Relaxed structures from a DFT study of these cases:
- TiBr4 adsorbed on a full inhibitor layer of butanethiol (bound by BuSH → C4H9S* + ½ H2; 5.7 per nm²) on bare Ru(0001)
- the reaction [C4H9S]* + TiBr4 → Br* + [C4H9S]TiBr3 at a full inhibitor layer of butanethiol (bound by BuSH → C4H9S* + ½ H2; 5.7 per nm²) on bare Ru(0001)
- TiBr4 adsorbed on a full inhibitor layer of butanethiol (bound by BuSH → C4H9S* + ½ H2; 5.7 per nm²), less one molecule per cell, on bare Ru(0001)
- the reaction [C4H9S]* + TiBr4 → Br* + [C4H9S]TiBr3 at a full inhibitor layer of butanethiol (bound by BuSH → C4H9S* + ½ H2; 5.7 per nm²), less one molecule per cell, on bare Ru(0001)
- the reaction TiBr4 → TiBr4* (between the inhibitors) at a full inhibitor layer of butanethiol (bound by BuSH → C4H9S* + ½ H2; 5.7 per nm²), less one molecule per cell, on bare Ru(0001)

They can include metastable forms and reference structures, such as a clean host or a free molecule. Learned potentials proposed many of the starting structures, and made any amorphous part.

A slab (Br4C36H81Ru100S9Ti), relaxed in r2SCAN+rVV10 with the first 50 atoms held:
231
Lattice="13.485 0 0 -6.7425 11.6784 0 0 0 32.5" pbc="T T F"
Ru 0 1.557 6
Ru 2.697 1.557 6
Ru 5.394 1.557 6
Ru 8.091 1.557 6
Ru 10.788 1.557 6
Ru -1.349 3.893 6
Ru 1.348 3.893 6
Ru 4.045 3.893 6
Ru 6.742 3.893 6
Ru 9.439 3.893 6
Ru -2.697 6.229 6
Ru 0 6.229 6
Ru 2.697 6.229 6
Ru 5.394 6.229 6
Ru 8.091 6.229 6
Ru -4.046 8.564 6
Ru -1.349 8.564 6
Ru 1.348 8.564 6
Ru 4.045 8.564 6
Ru 6.742 8.564 6
Ru -5.394 10.9 6
Ru -2.697 10.9 6
Ru 0 10.9 6
Ru 2.697 10.9 6
Ru 5.394 10.9 6
Ru 1.348 0.779 8.126
Ru 4.045 0.779 8.126
Ru 6.742 0.779 8.126
Ru 9.439 0.779 8.126
Ru 12.136 0.779 8.126
Ru 0 3.114 8.126
Ru 2.697 3.114 8.126
Ru 5.394 3.114 8.126
Ru 8.091 3.114 8.126
Ru 10.788 3.114 8.126
Ru -1.349 5.45 8.126
Ru 1.348 5.45 8.126
Ru 4.045 5.45 8.126
Ru 6.742 5.45 8.126
Ru 9.439 5.45 8.126
Ru -2.697 7.786 8.126
Ru 0 7.786 8.126
Ru 2.697 7.786 8.126
Ru 5.394 7.786 8.126
Ru 8.091 7.786 8.126
Ru -4.046 10.121 8.126
Ru -1.349 10.121 8.126
Ru 1.348 10.121 8.126
Ru 4.045 10.121 8.126
Ru 6.742 10.121 8.126
Ru 2.69 1.568 10.248
Ru 5.387 1.557 10.237
Ru 8.088 1.552 10.237
Ru 10.784 1.559 10.238
Ru -1.358 3.894 10.247
Ru 1.357 3.883 10.249
Ru 6.734 3.9 10.245
Ru -2.701 6.234 10.229
Ru -0.008 6.222 10.229
Ru 8.09 6.23 10.244
Ru -4.051 8.569 10.24
Ru -1.347 8.557 10.241
Ru 1.355 8.556 10.247
Ru 4.052 8.564 10.236
Ru -2.708 10.902 10.238
Ru 0.003 10.905 10.243
Ru 2.703 10.9 10.23
Ru 0.01 1.553 10.257
Ru 4.041 3.893 10.256
Ru 9.445 3.895 10.251
Ru 2.697 6.231 10.258
Ru 5.4 6.24 10.252
Ru 6.736 8.571 10.268
Ru -5.392 10.903 10.264
Ru 5.398 10.9 10.259
Ru 1.352 0.785 12.343
Ru 4.051 0.772 12.292
Ru 6.771 0.774 12.314
Ru 9.432 0.767 12.292
Ru 12.126 0.781 12.315
Ru -0.005 3.136 12.317
Ru 5.397 3.096 12.315
Ru 8.072 3.149 12.295
Ru 10.776 3.112 12.318
Ru -1.338 5.439 12.302
Ru 4.047 5.423 12.314
Ru 9.413 5.435 12.323
Ru 1.332 5.476 12.297
Ru 6.755 5.464 12.285
Ru -2.681 7.746 12.308
Ru 0.006 7.794 12.315
Ru 2.703 7.772 12.324
Ru 8.085 7.775 12.321
Ru -4.019 10.121 12.328
Ru -1.338 10.116 12.298
Ru 1.341 10.132 12.31
Ru 4.043 10.113 12.315
Ru 2.686 3.146 12.353
Ru 5.427 7.771 12.351
Ru 6.747 10.176 12.352
S 5.365 1.493 14.042
S -4.024 8.489 14.019
S 4.024 8.57 14.027
S 0.017 9.32 14.035
S 10.66 1.559 14.062
S -0.152 4.618 14.112
S 3.602 4.286 14.289
S 8.511 4.399 14.252
S -5.875 11.322 14.318
H 6.249 4.645 15.138
H 7.108 6.196 15.131
H 2.082 5.98 15.216
H -0.101 1.633 15.294
H -2.169 4.254 15.33
H 8.695 1.356 15.397
C 7.203 5.131 15.361
H 3.545 1.726 15.524
C -0.043 0.596 15.629
C 2.87 5.337 15.617
H 12.427 0.197 15.693
C 9.75 1.237 15.655
C 4.535 1.286 15.675
C -1.157 4.5 15.654
H 4.412 0.205 15.795
C -4.482 8.224 15.781
H 7.928 8.414 15.806
C 3.863 8.846 15.846
C 0.195 9.118 15.845
H 9.948 0.18 15.853
H 3.722 5.964 15.904
H -1.577 6.581 15.894
H 3.238 9.738 15.937
H 5.79 9.761 15.926
H 9.183 7.158 15.954
H 1.056 8.46 15.981
H -0.426 11.131 16.131
H -0.744 3.657 16.214
H 3.315 7.991 16.246
H -0.7 8.583 16.169
H 1.298 10.902 16.285
H 5.767 8.083 16.428
C -1.097 5.775 16.464
C 5.217 9.028 16.501
H -3.906 10.149 16.52
C 0.331 10.458 16.538
H 9.908 3.153 16.584
H 1.446 4.037 16.573
H -0.051 6.069 16.605
H 5.29 3.016 16.676
H -2.677 8.909 16.74
H 1.719 0.841 16.834
H 6.323 1.604 16.835
C 5.277 1.93 16.825
C 10.163 2.115 16.812
C 2.41 4.508 16.802
C 7.641 4.892 16.798
C -3.755 9.097 16.781
C 0.7 0.452 16.947
H 11.247 2.076 16.945
H 8.686 5.206 16.914
H 3.117 3.688 16.97
H 7.625 3.817 17.012
H -5.937 11.066 17.189
H 6.815 6.706 17.568
H 5.741 5.33 17.714
H -2.851 5.54 17.697
C -1.765 5.605 17.829
C 6.789 5.64 17.813
H -0.073 2.233 17.877
H 1.704 6.232 17.889
H 8.392 1.712 17.971
C 5.097 9.462 17.964
H 4.455 10.35 18.021
C 0.005 1.163 18.106
C 9.48 1.698 18.113
H 3.542 1.804 18.087
C 2.318 5.342 18.077
C 0.174 10.351 18.052
H 12.463 0.791 18.198
C 4.614 1.585 18.155
C -4.289 8.82 18.187
H 8.106 8.947 18.176
H 4.69 0.505 18.32
H -1.463 4.645 18.263
H 3.318 5.717 18.32
H 1.269 8.487 18.279
H 6.078 9.79 18.323
H -0.821 9.951 18.275
H 9.74 0.66 18.355
H -1.65 7.703 18.367
H -4.116 7.766 18.435
H 0.202 11.355 18.488
H 3.584 8.02 18.577
H 2.227 9.937 18.591
C 1.236 9.49 18.711
C -1.419 6.727 18.797
H 5.24 7.517 18.9
C 4.566 8.375 18.889
H 9.608 3.646 19.048
H -0.353 6.718 19.039
H -3.828 10.767 19.01
H 0.748 4.208 19.058
H 5.076 3.417 19.213
C 7.27 5.439 19.244
C 5.216 2.339 19.33
C 9.861 2.608 19.272
C 1.759 4.57 19.262
C -3.686 9.714 19.259
C 0.722 0.974 19.435
H 1.762 1.302 19.375
H 6.29 2.149 19.408
H 8.289 5.816 19.365
H -2.614 9.539 19.372
H 10.937 2.561 19.464
H 2.381 3.7 19.487
H 7.276 4.383 19.517
H -1.972 6.638 19.735
H -6.021 11.601 19.732
H 1.053 9.377 19.779
H 4.47 8.74 19.911
H 6.636 5.965 19.962
H 0.239 1.541 20.233
H 9.349 2.322 20.191
H 1.718 5.19 20.16
H -4.15 9.536 20.231
H 4.762 2.041 20.276
Br 4.471 11.43 21.162
Br 7.439 0.189 21.624
Br 2.367 8.462 22.36
Ti 2.619 10.799 22.478
Br 2.967 11.456 24.691

A slab (Br4C36H81Ru100S9Ti), relaxed in r2SCAN+rVV10 with the first 50 atoms held:
231
Lattice="13.485 0 0 -6.7425 11.6784 0 0 0 32.5" pbc="T T F"
Ru 0 1.557 6
Ru 2.697 1.557 6
Ru 5.394 1.557 6
Ru 8.091 1.557 6
Ru 10.788 1.557 6
Ru -1.349 3.893 6
Ru 1.348 3.893 6
Ru 4.045 3.893 6
Ru 6.742 3.893 6
Ru 9.439 3.893 6
Ru -2.697 6.229 6
Ru 0 6.229 6
Ru 2.697 6.229 6
Ru 5.394 6.229 6
Ru 8.091 6.229 6
Ru -4.046 8.564 6
Ru -1.349 8.564 6
Ru 1.348 8.564 6
Ru 4.045 8.564 6
Ru 6.742 8.564 6
Ru -5.394 10.9 6
Ru -2.697 10.9 6
Ru 0 10.9 6
Ru 2.697 10.9 6
Ru 5.394 10.9 6
Ru 1.348 0.779 8.126
Ru 4.045 0.779 8.126
Ru 6.742 0.779 8.126
Ru 9.439 0.779 8.126
Ru 12.136 0.779 8.126
Ru 0 3.114 8.126
Ru 2.697 3.114 8.126
Ru 5.394 3.114 8.126
Ru 8.091 3.114 8.126
Ru 10.788 3.114 8.126
Ru -1.349 5.45 8.126
Ru 1.348 5.45 8.126
Ru 4.045 5.45 8.126
Ru 6.742 5.45 8.126
Ru 9.439 5.45 8.126
Ru -2.697 7.786 8.126
Ru 0 7.786 8.126
Ru 2.697 7.786 8.126
Ru 5.394 7.786 8.126
Ru 8.091 7.786 8.126
Ru -4.046 10.121 8.126
Ru -1.349 10.121 8.126
Ru 1.348 10.121 8.126
Ru 4.045 10.121 8.126
Ru 6.742 10.121 8.126
Ru 5.388 1.556 10.237
Ru 8.088 1.552 10.239
Ru 10.783 1.559 10.238
Ru -1.358 3.894 10.246
Ru 1.359 3.882 10.249
Ru 6.734 3.9 10.244
Ru -2.701 6.235 10.229
Ru -0.008 6.223 10.23
Ru 8.091 6.23 10.243
Ru -4.051 8.57 10.239
Ru -1.347 8.557 10.242
Ru 1.355 8.555 10.247
Ru 4.053 8.564 10.236
Ru -2.708 10.903 10.237
Ru 0.006 10.906 10.244
Ru 2.703 10.901 10.231
Ru 0.011 1.554 10.257
Ru 2.69 1.569 10.25
Ru 4.041 3.893 10.255
Ru 9.446 3.896 10.251
Ru 2.698 6.232 10.257
Ru 5.4 6.241 10.252
Ru 6.737 8.571 10.269
Ru -5.391 10.904 10.265
Ru 5.399 10.899 10.257
Ru 1.353 0.785 12.345
Ru 4.05 0.77 12.293
Ru 6.772 0.775 12.315
Ru 9.431 0.767 12.294
Ru 12.126 0.781 12.314
Ru -0.003 3.137 12.315
Ru 5.398 3.097 12.313
Ru 10.777 3.113 12.317
Ru 8.072 3.153 12.295
Ru -1.338 5.439 12.3
Ru 4.048 5.421 12.313
Ru 9.413 5.434 12.323
Ru 1.331 5.478 12.296
Ru 6.752 5.464 12.283
Ru -2.68 7.747 12.308
Ru 0.007 7.794 12.316
Ru 2.703 7.771 12.323
Ru 8.086 7.775 12.321
Ru -4.019 10.12 12.327
Ru -1.337 10.118 12.296
Ru 1.342 10.131 12.31
Ru 4.045 10.114 12.314
Ru 2.688 3.146 12.355
Ru 5.426 7.771 12.351
Ru 6.749 10.177 12.352
S 5.364 1.496 14.04
S -4.027 8.494 14.019
S 4.024 8.571 14.026
S 0.017 9.321 14.032
S 10.667 1.561 14.06
S -0.147 4.621 14.106
S 3.604 4.293 14.292
S 8.516 4.398 14.254
S -5.876 11.326 14.319
H 6.258 4.668 15.147
H 7.127 6.214 15.115
H 2.084 5.993 15.207
H -0.115 1.64 15.282
H -2.163 4.276 15.33
H 8.716 1.328 15.413
C 7.217 5.151 15.358
H 3.555 1.728 15.535
C -0.045 0.607 15.626
C -1.15 4.522 15.65
C 2.871 5.353 15.613
H 12.43 0.198 15.702
C 9.776 1.238 15.663
C 4.551 1.303 15.683
H 4.445 0.224 15.824
C -4.492 8.263 15.783
H 7.92 8.471 15.802
C 3.858 8.855 15.842
C 0.192 9.142 15.845
H 10.002 0.189 15.875
H 3.722 5.981 15.898
H -1.565 6.607 15.868
H 3.233 9.747 15.926
H 5.785 9.769 15.922
H 9.155 7.199 15.978
H 1.035 8.464 15.993
H -0.364 11.181 16.09
H -0.738 3.685 16.219
H 3.308 8.003 16.245
H -0.717 8.637 16.178
H 1.348 10.896 16.266
C -1.087 5.806 16.447
H 5.758 8.094 16.435
C 5.21 9.04 16.5
H -3.891 10.193 16.49
C 0.364 10.49 16.517
H 5.298 3.061 16.64
H 9.904 3.17 16.558
H 1.444 4.061 16.576
H -0.041 6.099 16.586
H -2.679 8.939 16.729
H 1.722 0.879 16.818
H 6.345 1.661 16.822
C 5.296 1.978 16.813
C 10.177 2.141 16.805
C 2.408 4.532 16.803
C 7.661 4.93 16.797
C -3.754 9.143 16.769
C 0.707 0.482 16.941
H 11.261 2.122 16.935
H 8.713 5.226 16.897
H 3.114 3.713 16.978
H 7.626 3.86 17.032
H -5.919 11.099 17.193
H 6.884 6.776 17.544
H 5.78 5.427 17.723
H -2.841 5.571 17.676
C -1.756 5.647 17.812
C 6.836 5.715 17.807
H -0.068 2.266 17.864
H 1.702 6.266 17.872
H 8.413 1.747 17.978
C 5.087 9.482 17.96
C 0.19 10.412 18.031
H 4.445 10.371 18.01
C 0.015 1.197 18.099
C 9.502 1.737 18.114
H 3.57 1.857 18.087
C 2.313 5.377 18.07
H 12.475 0.822 18.198
C 4.646 1.659 18.156
C -4.288 8.896 18.18
H 8.111 9.05 18.171
H -1.447 4.694 18.256
H 3.314 5.753 18.313
H -1.665 7.75 18.331
H 1.246 8.53 18.3
H 6.067 9.811 18.32
H -0.815 10.038 18.251
H 4.743 0.586 18.352
H 9.766 0.702 18.366
H -4.139 7.842 18.441
H 0.237 11.423 18.45
H 3.573 8.041 18.57
H 2.229 9.967 18.595
C 1.229 9.541 18.715
C -1.423 6.781 18.77
H 5.228 7.545 18.911
C 4.552 8.401 18.888
H 9.632 3.696 19.025
H -0.358 6.786 19.013
H -3.761 10.841 18.969
H 0.741 4.252 19.057
H 5.084 3.529 19.156
C 7.327 5.528 19.236
C -3.659 9.788 19.239
C 5.241 2.457 19.305
C 9.89 2.661 19.259
C 1.751 4.618 19.262
H 8.362 5.865 19.335
C 0.74 1.019 19.424
H 1.779 1.35 19.355
H 6.317 2.285 19.385
H 10.966 2.617 19.444
H -2.595 9.576 19.361
H 2.373 3.752 19.501
H 7.294 4.479 19.535
H -1.976 6.693 19.708
H -5.997 11.647 19.726
H 1.034 9.45 19.783
H 6.726 6.097 19.948
H 4.445 8.772 19.907
H 0.26 1.588 20.222
H 9.384 2.384 20.185
H 1.704 5.249 20.152
H -4.134 9.645 20.211
H 4.794 2.182 20.262
Br 4.492 11.475 21.142
Br 7.466 0.306 21.579
Br 2.332 8.571 22.394
Ti 2.625 10.904 22.464
Br 2.976 11.607 24.663

A slab (Br4C36H81Ru100S9Ti, net moment 0.4 μB), relaxed in r2SCAN+rVV10 with the first 50 atoms held:
231
Lattice="13.485 0 0 -6.7425 11.6784 0 0 0 32.5" pbc="T T F"
Ru 0 1.557 6
Ru 2.697 1.557 6
Ru 5.394 1.557 6
Ru 8.091 1.557 6
Ru 10.788 1.557 6
Ru -1.349 3.893 6
Ru 1.348 3.893 6
Ru 4.045 3.893 6
Ru 6.742 3.893 6
Ru 9.439 3.893 6
Ru -2.697 6.229 6
Ru 0 6.229 6
Ru 2.697 6.229 6
Ru 5.394 6.229 6
Ru 8.091 6.229 6
Ru -4.046 8.564 6
Ru -1.349 8.564 6
Ru 1.348 8.564 6
Ru 4.045 8.564 6
Ru 6.742 8.564 6
Ru -5.394 10.9 6
Ru -2.697 10.9 6
Ru 0 10.9 6
Ru 2.697 10.9 6
Ru 5.394 10.9 6
Ru 1.348 0.779 8.126
Ru 4.045 0.779 8.126
Ru 6.742 0.779 8.126
Ru 9.439 0.779 8.126
Ru 12.136 0.779 8.126
Ru 0 3.114 8.126
Ru 2.697 3.114 8.126
Ru 5.394 3.114 8.126
Ru 8.091 3.114 8.126
Ru 10.788 3.114 8.126
Ru -1.349 5.45 8.126
Ru 1.348 5.45 8.126
Ru 4.045 5.45 8.126
Ru 6.742 5.45 8.126
Ru 9.439 5.45 8.126
Ru -2.697 7.786 8.126
Ru 0 7.786 8.126
Ru 2.697 7.786 8.126
Ru 5.394 7.786 8.126
Ru 8.091 7.786 8.126
Ru -4.046 10.121 8.126
Ru -1.349 10.121 8.126
Ru 1.348 10.121 8.126
Ru 4.045 10.121 8.126
Ru 6.742 10.121 8.126
Ru 2.689 1.569 10.25
Ru 5.388 1.556 10.238
Ru 8.088 1.551 10.239
Ru 10.783 1.559 10.24
Ru -1.359 3.894 10.247
Ru 1.357 3.883 10.25
Ru 6.734 3.9 10.245
Ru -2.701 6.235 10.23
Ru -0.009 6.222 10.231
Ru 8.09 6.23 10.244
Ru -4.051 8.57 10.241
Ru -1.347 8.556 10.242
Ru 1.354 8.555 10.247
Ru 4.052 8.564 10.237
Ru -2.709 10.903 10.238
Ru 0.005 10.905 10.244
Ru 2.702 10.901 10.231
Ru 0.01 1.554 10.258
Ru 4.04 3.893 10.255
Ru 9.445 3.895 10.252
Ru 2.698 6.231 10.258
Ru 5.401 6.241 10.253
Ru 6.736 8.57 10.269
Ru -5.392 10.904 10.266
Ru 5.398 10.9 10.258
Ru 1.352 0.785 12.345
Ru 4.051 0.772 12.293
Ru 6.77 0.773 12.315
Ru 9.431 0.768 12.295
Ru 12.126 0.78 12.317
Ru -0.005 3.137 12.316
Ru 5.396 3.095 12.314
Ru 10.776 3.112 12.319
Ru 8.071 3.151 12.295
Ru -1.338 5.439 12.302
Ru 4.047 5.423 12.314
Ru 9.413 5.436 12.323
Ru 1.331 5.478 12.298
Ru 6.755 5.464 12.286
Ru -2.681 7.747 12.308
Ru 0.005 7.795 12.317
Ru 2.703 7.772 12.324
Ru 8.086 7.775 12.32
Ru -4.02 10.121 12.329
Ru -1.339 10.117 12.297
Ru 1.341 10.13 12.31
Ru 4.043 10.114 12.315
Ru 2.686 3.147 12.354
Ru 5.425 7.772 12.353
Ru 6.747 10.176 12.352
S 5.364 1.494 14.044
S -4.026 8.488 14.021
S 4.024 8.571 14.029
S 0.015 9.322 14.035
S 10.662 1.56 14.065
S -0.153 4.619 14.111
S 3.602 4.29 14.29
S 8.506 4.4 14.251
S -5.876 11.322 14.317
H 6.246 4.647 15.14
H 7.107 6.197 15.133
H 2.084 5.984 15.218
H -0.1 1.632 15.296
H -2.168 4.257 15.331
H 8.697 1.359 15.401
C 7.201 5.132 15.362
H 3.543 1.728 15.525
C -0.043 0.595 15.63
C 2.87 5.34 15.619
H 12.428 0.197 15.694
C 9.752 1.241 15.659
C 4.533 1.289 15.677
C -1.156 4.503 15.655
H 4.411 0.208 15.798
C -4.484 8.225 15.784
H 7.925 8.417 15.808
C 3.863 8.847 15.847
C 0.193 9.125 15.845
H 9.95 0.184 15.858
H 3.723 5.965 15.907
H -1.573 6.585 15.891
H 3.238 9.739 15.937
H 5.789 9.762 15.929
H 9.178 7.16 15.958
H 1.052 8.465 15.983
H -0.421 11.141 16.126
H -0.743 3.661 16.216
H 3.314 7.993 16.246
H -0.703 8.592 16.169
H 1.301 10.906 16.285
H 5.765 8.083 16.429
C -1.095 5.78 16.463
C 5.216 9.028 16.503
H -3.906 10.151 16.523
C 0.332 10.466 16.536
H 9.909 3.157 16.586
H 1.446 4.04 16.573
H -0.049 6.072 16.605
H 5.287 3.021 16.677
H -2.679 8.909 16.742
H 1.72 0.837 16.835
H 6.32 1.609 16.839
C 5.273 1.936 16.826
C 10.165 2.12 16.816
C 2.409 4.509 16.803
C 7.641 4.892 16.799
C -3.756 9.098 16.784
C 0.7 0.449 16.948
H 11.248 2.081 16.949
H 8.686 5.206 16.913
H 3.116 3.689 16.971
H 7.624 3.818 17.013
H -5.938 11.063 17.191
H 6.818 6.709 17.569
H 5.742 5.333 17.715
H -2.851 5.547 17.692
C -1.765 5.61 17.827
C 6.791 5.642 17.814
H -0.069 2.233 17.876
H 1.705 6.235 17.89
H 8.392 1.717 17.975
C 5.094 9.459 17.966
H 4.453 10.347 18.025
C 0.171 10.359 18.05
C 0.007 1.163 18.107
C 9.48 1.704 18.116
H 3.536 1.809 18.085
C 2.316 5.343 18.078
H 12.465 0.792 18.199
C 4.608 1.592 18.156
C -4.29 8.82 18.19
H 8.106 8.948 18.179
H 4.687 0.513 18.324
H -1.466 4.649 18.26
H 3.317 5.716 18.324
H 1.261 8.491 18.28
H 6.075 9.785 18.327
H -0.826 9.962 18.27
H 9.74 0.666 18.36
H -1.645 7.708 18.367
H -4.117 7.767 18.437
H 0.202 11.363 18.486
H 3.577 8.02 18.575
H 2.221 9.94 18.595
C 1.229 9.495 18.711
C -1.418 6.73 18.797
H 5.232 7.511 18.897
C 4.561 8.371 18.887
H 9.611 3.652 19.05
H -0.353 6.719 19.041
H -3.826 10.767 19.013
H 0.743 4.212 19.057
H 5.067 3.428 19.209
C 7.272 5.441 19.244
C 5.208 2.35 19.329
C 9.863 2.614 19.274
C 1.755 4.572 19.262
C -3.686 9.714 19.262
C 0.724 0.974 19.435
H 1.765 1.3 19.375
H 6.281 2.16 19.412
H 8.292 5.815 19.365
H -2.614 9.538 19.375
H 10.938 2.564 19.466
H 2.374 3.7 19.488
H 7.276 4.385 19.518
H -1.973 6.641 19.733
H -6.021 11.601 19.733
H 1.043 9.383 19.779
H 4.464 8.734 19.91
H 6.64 5.968 19.962
H 0.241 1.541 20.233
H 9.351 2.326 20.193
H 1.714 5.191 20.16
H -4.15 9.537 20.233
H 4.752 2.055 20.276
Br 4.468 11.411 21.127
Br 7.425 0.208 21.609
Br 2.382 8.453 22.325
Ti 2.608 10.8 22.462
Br 2.915 11.49 24.677

A slab (Br4C36H81Ru100S9Ti), relaxed in r2SCAN+rVV10 with the first 50 atoms held:
231
Lattice="13.485 0 0 -6.7425 11.6784 0 0 0 32.5" pbc="T T F"
Ru 0 1.557 6
Ru 2.697 1.557 6
Ru 5.394 1.557 6
Ru 8.091 1.557 6
Ru 10.788 1.557 6
Ru -1.349 3.893 6
Ru 1.348 3.893 6
Ru 4.045 3.893 6
Ru 6.742 3.893 6
Ru 9.439 3.893 6
Ru -2.697 6.229 6
Ru 0 6.229 6
Ru 2.697 6.229 6
Ru 5.394 6.229 6
Ru 8.091 6.229 6
Ru -4.046 8.564 6
Ru -1.349 8.564 6
Ru 1.348 8.564 6
Ru 4.045 8.564 6
Ru 6.742 8.564 6
Ru -5.394 10.9 6
Ru -2.697 10.9 6
Ru 0 10.9 6
Ru 2.697 10.9 6
Ru 5.394 10.9 6
Ru 1.348 0.779 8.126
Ru 4.045 0.779 8.126
Ru 6.742 0.779 8.126
Ru 9.439 0.779 8.126
Ru 12.136 0.779 8.126
Ru 0 3.114 8.126
Ru 2.697 3.114 8.126
Ru 5.394 3.114 8.126
Ru 8.091 3.114 8.126
Ru 10.788 3.114 8.126
Ru -1.349 5.45 8.126
Ru 1.348 5.45 8.126
Ru 4.045 5.45 8.126
Ru 6.742 5.45 8.126
Ru 9.439 5.45 8.126
Ru -2.697 7.786 8.126
Ru 0 7.786 8.126
Ru 2.697 7.786 8.126
Ru 5.394 7.786 8.126
Ru 8.091 7.786 8.126
Ru -4.046 10.121 8.126
Ru -1.349 10.121 8.126
Ru 1.348 10.121 8.126
Ru 4.045 10.121 8.126
Ru 6.742 10.121 8.126
Ru -0.009 1.558 10.207
Ru 2.712 1.552 10.249
Ru 5.395 1.556 10.224
Ru 10.778 1.553 10.237
Ru -1.337 3.887 10.228
Ru 6.734 3.896 10.243
Ru 9.436 3.898 10.234
Ru -2.687 6.229 10.229
Ru -0.005 6.23 10.214
Ru 2.682 6.23 10.248
Ru 5.385 6.239 10.211
Ru 8.082 6.247 10.219
Ru -4.041 8.588 10.233
Ru 4.05 8.575 10.239
Ru 6.743 8.569 10.243
Ru 0.006 10.911 10.231
Ru 5.363 10.912 10.246
Ru 8.133 1.559 10.267
Ru 1.35 3.891 10.259
Ru 4.038 3.884 10.254
Ru -1.331 8.561 10.271
Ru 1.331 8.562 10.267
Ru -5.375 10.896 10.253
Ru -2.723 10.919 10.306
Ru 2.709 10.913 10.275
Ru 1.339 0.791 12.276
Ru 6.773 0.796 12.263
Ru 12.179 0.774 12.321
Ru -0.001 3.068 12.327
Ru 5.401 3.132 12.3
Ru 2.685 3.162 12.331
Ru 8.071 3.182 12.31
Ru 10.789 3.181 12.286
Ru -1.364 5.433 12.258
Ru 1.348 5.439 12.303
Ru 4.036 5.426 12.296
Ru 6.772 5.468 12.262
Ru 9.44 5.469 12.272
Ru 5.423 7.742 12.292
Ru -2.691 7.75 12.287
Ru 2.698 7.756 12.3
Ru 8.082 7.787 12.285
Ru -1.331 10.129 12.306
Ru 1.304 10.125 12.302
Ru 6.723 10.125 12.308
Ru 4.061 10.065 12.4
Ru 4.102 0.793 12.546
Ru -0.017 7.811 12.532
Ru 9.451 0.829 12.582
Ru -4.048 10.119 12.581
S -4.021 8.318 14.021
S 4.072 8.286 14.038
S 2.543 0.212 14.084
S 5.706 1.518 14.116
S -0.169 6.026 14.073
S 7.888 4.803 14.15
S 0.001 9.456 14.159
S 10.22 2.315 14.323
S 3.571 4.217 14.251
Ti 11.827 0.551 14.595
Br 2.752 11.099 14.733
Br -0.028 2.593 14.939
Br 6.652 10.242 14.863
H -1.978 5.05 15.289
H 5.931 5.53 15.309
H -1.884 6.796 15.54
H 1.358 8.107 15.545
H 7.164 0.411 15.617
H 1.601 4.637 15.576
C 6.736 4.879 15.632
C -1.311 5.868 15.565
H 2.681 6.041 15.557
C 6.128 0.724 15.746
H 2.806 1.856 15.689
H 8.349 3.056 15.656
H 6.327 3.872 15.711
C 2.638 4.954 15.666
C 2.784 0.772 15.836
H 6.086 7.638 15.791
C -4.207 8.147 15.834
C 0.462 8.678 15.794
H -1.221 11.495 15.787
C 9.263 2.515 15.875
C 4.127 8.465 15.889
H 9.395 7.071 15.987
H -0.341 7.976 15.986
H 8.239 8.419 16.032
H 3.784 0.437 16.094
H 9.011 1.483 16.125
H 4.22 9.533 16.08
H 3.154 8.134 16.246
H -3.289 9.993 16.445
C 5.27 7.702 16.517
H 0.768 0.594 16.601
H -2.239 8.603 16.592
H 4.942 6.681 16.717
C -3.272 8.937 16.723
H 7.633 6.421 16.813
H 1.407 10.348 16.802
C 1.787 0.367 16.9
H 6.715 2.401 16.935
H 10.113 4.205 16.909
C 7.43 5.354 16.899
C -0.602 5.621 16.884
H 0.351 6.156 16.908
C 5.96 1.614 16.964
H 4.987 2.112 16.952
H 11.105 2.76 16.958
C 10.076 3.117 17.006
H 3.194 3.379 17.005
C 3.263 4.468 16.964
H -0.362 4.557 16.959
H 4.331 4.697 16.969
H 8.402 4.871 16.987
C 0.645 9.587 16.989
H -4.923 10.968 17.074
H -0.291 10.11 17.193
Br 11.646 0.231 17.287
H 6.115 9.376 17.56
C 5.781 8.361 17.799
H -2.43 5.601 18.031
H -1.593 7.132 18.041
H 1.95 8.209 18.004
H 1.824 2.167 18.065
C -1.435 6.051 18.089
H 6.659 7.811 18.143
C 2.086 1.112 18.203
H 1.534 4.782 18.185
C 2.591 5.052 18.202
C 6.656 5.111 18.196
H 5.724 5.676 18.186
H 2.627 6.146 18.151
C -3.711 8.754 18.178
C 1.046 8.785 18.226
H 7.123 0.371 18.27
C 6.129 0.823 18.258
H 9.354 1.602 18.317
C 9.466 2.69 18.341
H 6.366 4.06 18.263
H -4.744 9.104 18.28
H -1.326 11.671 18.255
H 3.164 1.087 18.413
H 8.459 3.106 18.435
H -3.736 7.683 18.405
H 0.269 8.05 18.45
H 3.924 9.086 18.636
C 4.753 8.435 18.917
H -2.882 10.556 19.044
H -1.78 9.177 19.082
H 0.239 0.599 19.201
H 4.35 7.447 19.163
C -2.827 9.475 19.183
H 2.051 10.421 19.238
C 1.312 0.553 19.389
C 7.45 5.508 19.435
C -0.786 5.691 19.419
H 7.694 6.573 19.426
C 1.295 9.66 19.448
C 5.933 1.645 19.525
H 4.978 2.175 19.513
H 11.297 2.595 19.468
C 10.312 3.062 19.547
H -0.618 4.615 19.495
C 3.196 4.573 19.515
H 8.389 4.958 19.504
H 0.181 6.185 19.535
H 6.724 2.387 19.647
H 3.097 3.49 19.614
H 10.456 4.141 19.63
H 4.257 4.817 19.589
H -5.172 11.184 19.568
H 5.193 8.854 19.825
H 0.382 10.172 19.76
H -3.137 9.261 20.208
H 1.532 1.111 20.302
H 6.88 5.31 20.346
H -1.416 5.99 20.26
H 1.648 9.062 20.29
H 5.949 1.003 20.408
H 2.689 5.029 20.369
H 9.85 2.718 20.475
